First-principles data

rev-vdW-DF2 predicts that the neutral selenium self-interstitial in ZrSeTe in No. 156 (cell size N_atoms = 27) has an electronic density of states near the Fermi level (within about 0.4 eV) of 0.371 states/eV per atom.

vdW-DF-cx gives Ni substituting for Ge in Ti4Si3Ge in Fmmm (1 in 4) (remark: doubtful: it includes the strain energy of another functional's geometry) an energy of substitution of -0.41 eV.

HSE06@PBE gives a two-dimensional structure of molybdenum disulphide (at an in-plane biaxial strain of +1.5%) a valence band maximum below the vacuum level of 6.13 eV.

r²SCAN+D3(BJ) predicts that a sheet of BiSbSeTe2 in C2/m (2 layers) has a valence band maximum below the vacuum level of 5.14 eV.

HSE06 predicts that the (0001) surface of lithium bismuthide in No. 194 (8.5 Å thick film) has a calculated electronic band gap of 1.43 eV. In the lab, bulk Li3Bi (Fm-3m) shows a band gap of 0.7 eV (thermal gap).

PBE gives the (110) surface of intermetallic Fe2CoMn in No. 123 (7.8 Å thick film) (remark: doubtful: it includes the strain energy of another functional's geometry) a surface formation energy of 2.49 J/m^2.

PBEsol predicts that the (010) surface of indium gallium sulfide (InGaS3) in No. 8 (3.8 Å thick film) has an EA of 3.98 eV.

PBEsol predicts that Zn3SeTe2 in No. 156 has an average electron effective mass of 0.09 m_0.

PBE predicts that the (111) surface of fluorite-type cobalt disilicide in No. 225 (18.4 Å thick film) has an electronic density of states near the Fermi level (within about 0.2 eV) of 0.476 states/eV per atom.

PBE+rVV10L gives a two-dimensional structure of NbTaSeSTe2 a work function of 5.13 eV.

PBE0 predicts that BiSbS2Br2 in Pmn21 has a calculated electronic band gap of 3.08 eV.

EAM (force field) predicts that NiPtAg6Cu8 in Pm has an arithmetic mean of the Voigt and Reuss shear moduli of 33.78 GPa, a Young's modulus (Voigt–Reuss–Hill average) of 92.36 GPa, a largest normal-mode wavenumber at the simulation cell's Brillouin-zone center of 258.5 cm^-1 and an energy relative to the composition-weighted average of PtAg3Cu4 and NiAg3Cu4 in their R3m forms of 1.859 meV atom⁻¹.

LDA predicts that BiSnSbTe4 in No. 160 has a calculated electronic gap between occupied and empty levels of 0.172 eV.

optB88-vdW gives neutral antisite aluminum on the nickel sublattice in intermetallic Ni2Al5 in No. 12 (cell size N_atoms = 28) an electronic density of states near the Fermi level (within about 0.4 eV) of 0.331 states/eV per atom.

GFN1-xTB (tight binding) predicts that titanium molybdenum sulfide (TiMo3S8) in No. 187 has an electronic density of states near the Fermi level (within about 0.4 eV) of 0.173 states/eV per atom.

PBE gives the (10-11) surface of PdIr in R-3m (9.4 Å film) a calculated electronic band gap of 0.00 eV.

PBEsol predicts that the (001) surface of tetragonal scheelite BVO (8.7 Å thick film) has a valence band maximum below the vacuum level of 7.15 eV.

HSEsol gives the (11-20) surface of AlB2P3 in No. 156 (5.1 Å thick film) (remark: doubtful: the k-mesh, or the interpolation on it, may be too coarse) a work function of 5.72 eV.

r²SCAN gives intermetallic Sc2AlRu in No. 123 a B_0 of 116 GPa.

PBE gives substitutional boron on the silicon site (6-fold site) in ordered Ge1.5Si1.5N4 in No. 44 (1 out of 6) an energy of substitution of 2.95 eV.

HSE06@PBE predicts that the (001) surface of SnGeO4 in I41/a (5.4 Å film) has an EA of 6.00 eV.

r²SCAN gives cubic potassium bismuthide in No. 225 a calculated electronic band gap of 0.73 eV.

HSEsol gives the (0001) surface of beta-silicon nitride (5.9 Å thick film) an EA of 3.51 eV. In the lab, Si3N4 (amorphous) shows an electron affinity of 2 eV.

r²SCAN predicts that the (111) surface of L12 Cu3Au (10.7 Å thick film) has a work function of 4.90 eV.